Computed values

| formula | space group | functional | density of states within about 0.4 eV of the Fermi level [states/eV per atom] |
|---|---|---|---|
| Hf2 In1 Ti2 | Immm | HSE12 | 0.480 |